Computed values

Calculations on an O atom (bonded to 2 Ga and 1 Zn; 2.28 Å from the defect) at an O vacancy (charge +2; the missing O was bonded to 1 In, 1 Ga and 1 Zn; nearest metals Ga at 1.7 Å, Zn at 2.4 Å, In at 2.9 Å, Zn at 3.1 Å and In at 3.6 Å) in a-InGaZnO4 obtained at a quenching rate of 270 K ps⁻¹ with HSE06 on r2SCAN geometries (remark: such values missed their lab check; a learned potential made the glass; the structure isn't a minimum in HSE06) yield a quadrupole coupling C_Q of ¹⁷O of -6.51 MHz.
With DFT (r2SCAN), we obtain for an O atom (bonded to 4 Zn; 3.33 Å from the defect) at an O vacancy holding one H (charge -1; as H on metal; the missing O was bonded to 1 Ga and 2 Zn; nearest metals Zn at 1.6 Å, Zn at 1.9 Å, Ga at 2.0 Å, Zn at 2.9 Å and Ga at 3.3 Å) in non-crystalline In–Ga–Zn oxide with [In]:[Ga]:[Zn] = 1:1:2 (remark: such values missed their lab check; a learned potential made the glass; it may ionize in a larger cell; metals trap two of the electrons, and in HSE06 such forms are almost never as stable as charge +1) a quadrupole coupling C_Q of ¹⁷O of 1.13 MHz and a field-gradient asymmetry η of 0.35.
Calculations on the vapor-phase ligand metathesis of NbI5 with BH3 giving NbHI4 and BH2I with collision-limit rate theory on PW6B95-D3(BJ)//ωB97X-D3(BJ) (remark: not checked against measurements; no saddle was found, and the real rate may be far lower; one step's saddle wasn't found in DFT) yield a log10 of an upper bound on the rate constant in cm³ molecule⁻¹ s⁻¹ (100 °C, high-pressure limit) of -10.6, a log10 of an upper bound on the rate constant in cm³ molecule⁻¹ s⁻¹ (200 °C, high-pressure limit) of -10.1, a log10 of an upper bound on the rate constant in cm³ molecule⁻¹ s⁻¹ (300 °C, high-pressure limit) of -9.8 and a log10 of an upper bound on the rate constant in cm³ molecule⁻¹ s⁻¹ (400 °C, high-pressure limit) of -9.6.
Calculations on the reaction of adsorbed CH with adsorbed O to form adsorbed OH and adsorbed C on Rh(211) with r2SCAN+rVV10//rev-vdW-DF2 (remark: not checked against measurements; the slab's lower magnetic state isn't used) yield a reaction energy (each species adsorbed separately) of -0.38 eV.
With r2SCAN+rVV10, we obtain for monoclinic (P21/c) Hf0.5Zr0.5O2 with Tm on 18.8% of the cation sites and compensating vacancies on 4.69% of the O sites (stress-free, one quasi-random Hf13Zr13Tm6O61 cell) a density of 8.043 g/cm³ and an effective polar phonon frequency of 338 cm-1.
With RPBE + transition-state theory with r2SCAN vibrations, we obtain for an isolated Cu adatom on C2/m-phase CuAl(110) with Al surface termination (lowest-energy termination of the ideal cut, indices refer to the β = 125° cell) (remark: the same calculation in r2SCAN missed its lab check on pure metals' adatoms; its lowest form is Cu on Al's site plus Al adatom; this ideal face wouldn't be stable in equilibrium) a log10 of the defect's own diffusion coefficient in cm²/s at 300 °C (along [1-10]) of -6.7, a log10 of the surface mass-transport diffusivity δD in cm³/s at 100 °C (along [1-10], stoichiometric crystal) of -20.7, a log10 of the surface mass-transport diffusivity δD in cm³/s at 300 °C (along [1-10], stoichiometric crystal) of -16.8 and a log10 of the surface mass-transport diffusivity δD in cm³/s at 400 °C (along [1-10], stoichiometric crystal) of -15.7.
Calculations on the reaction Si-O + H2O → Si-OH + H-O of one molecule with one Si-O bond in a-SiOCN (11 at.% H, Si40O40N18C10H14 supercell) (at the top of the barrier, where Si bonded to 2 O and 2 N is attacked and O bonded to 2 Si (bond angle 134°) leaves, for one 1.65 Å bond chosen for a low TS) with r2SCAN+rVV10 (remark: the glass is a bond-switching model) yield an imaginary wavenumber with the rest of the glass held still of 713 cm-1, a distance from the attacked Si to the leaving O of 1.98 Å, a distance from the attacked Si to the molecule's O of 1.83 Å, a distance from the molecule's O to the transferred H of 1.17 Å and a distance from the leaving O to the transferred H of 1.26 Å.
With r2SCAN+rVV10//rev-vdW-DF2, we obtain for the reaction Ru(PhEt)(chd)* + O* → Ru(PhEt)* + cyclo[CH(O)CH2CH2CHCHCH]* on Ru(0001) (PhEt: ethylbenzene, chd: 1,3-cyclohexadiene) (remark: the same calculation in rev-vdW-DF2 missed its lab check; the path may rise further; only an estimate, as no saddle converged) an activation barrier from the separately adsorbed reactants of 1.18 eV.
Calculations on the point defect Nb(Si) in NbSi2 in P6222, #180 with r2SCAN + dilute-defect thermodynamics (remark: not checked against measurements) yield an effective (Arrhenius) formation energy at 300 °C (stoichiometric crystal) of 3.55 eV, an effective (Arrhenius) formation energy at 300 °C (0.2 at.% excess Nb) of 0.00 eV and an effective (Arrhenius) formation energy at 300 °C (0.2 at.% excess Si) of 6.89 eV.
With r2SCAN+rVV10, we obtain for Mo on S's site in free-standing monolayer MoSSe (Janus 2H) (remark: such values missed their lab check) a transition level above valence band (+1/0) of 0.41 eV, a transition level below conduction band (+1/0) of 1.26 eV, a transition level relative to the vacuum level (+1/0) of -5.47 eV, a transition level above valence band (0/-1) of 1.32 eV, a transition level below conduction band (0/-1) of 0.35 eV and a transition level relative to the vacuum level (0/-1) of -4.56 eV.
Calculations on amorphous InSbO_x with In/Sb = 5/1 (atomic ratio) with hybrid DFT (HSE06) (remark: a learned potential made the glass; not checked against measurements) yield a share of the highest filled state on In of 5 %, a share of the highest filled state on Sb of 0 % and a share of the highest filled state on O of 95 %.
With LAK ΔSCF on r2SCAN geometries, we obtain for a metal with a share of the trapped electrons at an O vacancy (charge 0) in amorphous In-Ga oxide (In:Ga = 2:1) (remark: not checked against measurements; a learned potential made the glass; some sites may ionize in a larger cell; some sites include a lasting rearrangement of the glass) a core-level In 3d binding-energy shift (relative to its element's mean in the defect-free film, mean over 10 sites where that is In) of -0.42 eV, a core-level In 3d binding-energy shift (relative to its element's mean in the defect-free film, lowest of 10 sites where that is In) of -0.80 eV, a core-level In 3d binding-energy shift (relative to its element's mean in the defect-free film, highest of 10 sites where that is In) of -0.01 eV, a scatter (1σ) of the core-level In 3d binding-energy shift (over 10 sites where that is In) of 0.27 eV, a core-level In 3d binding-energy shift (relative to its element's mean in the defect-free film, mean over the 5 sites where it's bonded to 4 O) of -0.47 eV and a core-level In 3d binding-energy shift (relative to its element's mean in the defect-free film, mean over the 4 sites where it's bonded to 5 O) of -0.42 eV.